First-principles data

RuCoNi (C2/m), +3% uniaxial strain along [010], other dimensions held; r2SCAN meta-GGA; density of states within about 0.2 eV of the Fermi level 1.093 states/eV per atom; spin polarisation near the Fermi level -31.56 %; largest spin moment on one atom 1.997 μB
CdGePAs (R3m), +4.5% shear strain between [11-20] and [0001]; optB88-vdW; density of states within about 0.2 eV of the Fermi level 0.210 states/eV per atom; energy relative to the unstrained cell 3.001 meV/atom; shear stress 0.813 GPa
YLaTe6 (Amm2); PBE+D3(BJ); density of states within about 0.2 eV of the Fermi level 0.252 states/eV per atom
CSi3 (P3m1), under uniaxial strain of +1.2% in the [0001] direction; GGA-PBEsol; density of states within about 0.2 eV of the Fermi level 0.264 states/eV per atom; mean Fermi velocity 6.190 10⁵ m/s; uniaxial stress, positive in tension 2.158 GPa
YHg (Pm-3m); GGA-PBE; density of states within about 0.2 eV of the Fermi level 1.058 states/eV per atom; mean Fermi velocity 3.550 10⁵ m/s; shear modulus (Hill average) 27.35 GPa; Young's modulus (Hill average) 72.03 GPa; elastic constant C11 89.95 GPa; elastic constant C12 53.30 GPa
SnSrTe3 (P63/mmc); rSCAN; density of states within about 0.2 eV of the Fermi level 0.644 states/eV per atom
Rb2Sn2H5Br (P4/mmm), at 4 GPa; rSCAN (remark: doubtful); density of states within about 0.2 eV of the Fermi level 0.070 states/eV per atom
PtHfSe2Te2 (P2/m), at p = 2 GPa; r2SCAN+rVV10; density of states within about 0.2 eV of the Fermi level 0.202 states/eV per atom